r²SCAN+rVV10 run on ZrO₂ with the monoclinic P21/c structure, Y acceptors on 6.25% of the cation sublattice, O-site vacancies (1.56%) providing charge compensation, epitaxial constraint: polar phase (001), biaxial strain +2%, orientation of lowest energy for this phase, 1 SQS, Zr₃₀Y₂O₆₃ finished: volume/cation = 35.64 Å3, mean in-plane stress (tensile positive) = 0.1 GPa
r²SCAN+rVV10 run on GaN constrained to the flat-layered hexagonal structure and containing 12.5% Ca on a cation basis plus compensating V_N on 4.17% of the N sublattice, fully relaxed, single Ga₄₂Ca₆N₄₆ SQS finished: volume/cation = 23.15 Å3, c/a = 1.383
r²SCAN+rVV10 run on wurtzite ZnO with Mg on 16.7% of the cation sites, (0001) film at -3% biaxial strain, one quasi-random Zn40Mg8O48 cell, lowest unconstrained path found for polarization reversal in 48 formula units finished: transition-state volume per cation = 23.30 Å3, c/a (TS) = 1.747, calculated Eg (at the transition state) = 1.54 eV
r²SCAN+rVV10 run on Pca2₁ HfO₂ with 12.5% Y on cation sites and 6.25% F on anion sites, zero external stress, single Hf₂₈Y₄O₆₀F₄ SQS cell, concerted ferroelectric switching via tetragonal geometry finished: transition-state volume per cation = 33.89 Å3, calculated Eg (at the transition state) = 5.11 eV
r²SCAN+rVV10 run on h-BN-like bulk ZnO (layers kept flat) with 25 cat.% Mg overall and alternating Mg-containing and Mg-free basal planes, no external stress, supercell composition Zn₃₆Mg₁₂O₄₈ finished: volume/cation = 22.25 Å3, c/a = 1.263
r²SCAN+rVV10 run on Mg-Ta co-doped h-BN-like AlN (16.7% Mg, 8.33% Ta of cation sites), constrained to be planar, epitaxially strained to the (0001) plane of the wurtzite phase at +3% biaxial strain, single Al₃₆Mg₈Ta₄N₄₈ SQS finished: volume/cation = 19.95 Å3, c/a = 1.311, mean in-plane stress (tensile positive) = -12.6 GPa
r²SCAN+rVV10 run on tetragonal (P42/nmc) HfO2 with Co on 9.38% of the cation sites and compensating vacancies on 4.69% of the O sites, stress-free, one quasi-random Hf29Co3O61 cell (remark: the tetragonal cell is distorted, and is tetragonal only on average) finished: volume/cation = 32.68 Å3, net spin magnetic moment of the simulation cell, parallel initial spins = 9 Bohr magnetons
r²SCAN+rVV10 run on cubic rocksalt (B1) Al₀.₈₃Sc₀.₁₇N with 12.5% yttrium substitution on the cation sublattice, fully relaxed, single Al₃₄Sc₈Y₆N₄₈ SQS finished: volume/cation = 19.46 Å3
r²SCAN+rVV10 run on polar Pca2₁ ZrO₂ with cation-site fractions of 6.25% In and 6.25% Nb, fully relaxed, single Zr₂₈In₂Nb₂O₆₄ SQS finished: volume/cation = 33.81 Å3, mean polar displacement of the anions from their fluorite sites = 0.285 Å
r²SCAN+rVV10 run on Gd-doped antipolar orthorhombic Pbca ZrO₂ with 6.25% Gd on the cation sites and 1.56% charge-compensating O vacancies on the O sites, epitaxial constraint: polar phase (001), biaxial strain 0%, orientation of lowest energy for this phase, 1 SQS, Zr₃₀Gd₂O₆₃ finished: volume/cation = 33.98 Å3, mean in-plane stress (tensile positive) = -1.0 GPa
r²SCAN+rVV10 run on wurtzite AlN with 25% Mg and 8.33% W on the cation sublattice, fully relaxed, single Al₃₂Mg₁₂W₄N₄₈ SQS finished: volume/cation = 22.42 Å3, c/a = 1.572, average internal cell parameter u, in units of c = 0.3849
r²SCAN+rVV10 run on wurtzite GaN with B on 4.17% of the cation sites, (0001) film at +3% biaxial strain, one quasi-random Ga46B2N48 cell, uniform polarization reversal through the layered hexagonal structure finished: transition-state volume per cation = 22.17 Å3, c/a (TS) = 1.498, calculated Eg (at the transition state) = 2.13 eV
r²SCAN+rVV10 run on lanthanum-doped wurtzite Al₀.₇₅Sc₀.₂₅N (8.33% of cation sites), (0001) film, biaxial strain ε = -1%, one quasi-random cation arrangement in an Al₃₂Sc₁₂La₄N₄₈ cell finished: volume/cation = 23.65 Å3, c/a = 1.578, average internal cell parameter u, in units of c = 0.3887, mean in-plane stress (tensile positive) = -3.0 GPa
r²SCAN+rVV10 run on charge-compensated Al/Ce co-doped polar orthorhombic HfO₂ (Pca2_1) with Al on 12.5% and Ce on 6.25% of cation sites and vacancies on 3.12% of O sites, stress-free, one Hf₂₆Al₄Ce₂O₆₂ SQS, homogeneous ferroelectric reversal, oxygen shifting across the cation planes via the Pbcm phase finished: transition-state volume per cation = 31.88 Å3, calculated Eg (at the transition state) = 1.56 eV
r²SCAN+rVV10 run on polar orthorhombic (Pca21) Hf0.5Zr0.5O2 with Sn on 6.25% of the cation sites, stress-free, one quasi-random Hf15Zr15Sn2O64 cell, lowest unconstrained path found for polarization reversal in 32 formula units finished: transition-state volume per cation = 33.20 Å3, calculated Eg (at the transition state) = 4.39 eV
r²SCAN+rVV10 run on wurtzite AlN with 16.7% Zn and 8.33% Ta on the cation sublattice, σ = 0, Al₃₆Zn₈Ta₄N₄₈ SQS (one configuration), homogeneous P reversal, wurtzite → h-BN-like → inverted wurtzite finished: transition-state volume per cation = 20.57 Å3, c/a (TS) = 1.275, calculated Eg (at the transition state) = 0.93 eV